First-principles data

According to r2SCAN, Ga$_2$SbN$_2$As [P3m1, no. 156] (at the lattice parameters of Ga$_2$AlN$_2$As) has an average DOS within approximately ±0.2 eV of the Fermi level of 0.333 states/eV per atom, a Drude ħω_p (c-axis component) of 2.762 eV, an orientation-averaged ρλ product of 18.83 10⁻¹⁶ Ω m² and an in-plane ρλ product of 16.12 10⁻¹⁶ Ω m².
At the OFR2 level, TiW$_2$C$_2$ [Immm, no. 71] shows an average DOS within approximately ±0.2 eV of the Fermi level of 0.419 states/eV per atom.
At the HSE06 level, CaLaPdZn$_2$ [Imm2, no. 44] ((100)-plane biaxial strain: +2.4%, cell clamped out of plane) (remark: without LO-TO splitting) shows an ω$_{max}$(Γ) of 200 cm-1.
According to HSE06, ordered BeS$_{0.2}$Te$_{0.8}$ [Imm2, no. 44] has a volume per atom of 20.5 A^3/atom.
According to PET-OMat-S (machine-learned potential), CuIr$_3$ [Cmmm, no. 65] (+2.4% uniaxial deformation along [100]) (remark: without LO-TO splitting) has an ω$_{max}$(Γ) of 207 cm-1.
At the SevenNet-0 (machine-learned potential) level, Y$_2$Au$_2$SO$_3$ [Pm, no. 6] (remark: doubtful: it relaxed to a cell whose proportions differ from the given one's by over 8%) shows a highest zone-center phonon frequency of the computed cell of 550.8 cm-1 and an YAuO$_2$–YAuS$_2$ mixing energy (R$\bar{3}$m endmembers as reference) of 98.00 meV per atom.
According to r2SCAN, SrRhGa [P4/nmm] (-0.75% biaxial strain in the (001) plane) (remark: without LO-TO splitting) has an ω$_{max}$(Γ) of 234 cm-1.
At the optB88-vdW level, YLuH$_4$ [P4/nmm, no. 129] ((2,2) superlattice) shows a volume per atom of 10.9 A^3/atom.
According to r2SCAN, ZrTi$_2$NbGe$_2$ [P4mm, no. 99] has a calculated density of 6.841 g/cm^3, a mean nearest-neighbor separation of 2.689 angstrom, a lattice parameter a of 3.732 angstrom, a c-axis lattice parameter of 7.408 angstrom and an average nearest-neighbor distance at the 5-coordinate Nb site of 2.755 angstrom.
At the SOGGA level, Pt$_3$Pd$_6$TlCd$_2$ [C2/m, no. 12] shows a heat of formation of -0.19 eV atom⁻¹.
At the LAK level, HfRuC [P$\bar{6}$2m, no. 189] shows an average DOS within approximately ±0.2 eV of the Fermi level of 0.469 states/eV per atom.
At the HSE06 level, InGa$_2$AlP$_4$ [I$\bar{4}$, no. 82] shows a calculated smallest direct gap of 2.379 eV.
At the evGW@r²SCAN level, dibarium germanate [I4/mmm, no. 139] (at the lattice parameters of Ba$_2$SnO$_4$) shows a calculated smallest direct gap of 4.634 eV.
According to BEEF-vdW, Zr$_5$TiZn$_2$In$_4$ [I4/mmm, no. 139] has an average DOS within approximately ±0.4 eV of the Fermi level of 0.824 states/eV per atom and a Zr$_3$ZnIn$_2$–Ti$_3$ZnIn$_2$ mixing energy (P4/mmm endmembers as reference) of 6.125 meV per atom.
According to LDA, Al2GaSb3 [R3] has a heat of formation of -0.14 eV atom⁻¹.
At the HISS+SOC level, LaZnAs [P3m1, no. 156] (at the lattice parameters of LaAuAs) shows a calculated band gap of 0.00 eV.